formula, symmetry, case, functional, perpendicular strain ε⊥ along the (001) normal [%]
WPt3, "I4/mmm, no. 139", biaxially strained by -0.75% in the (001) plane, PBE, 0.895